1. trigonal TaWN (P3m1, No. 156): r2SCAN meta-GGA calculated band gap 0.0 eV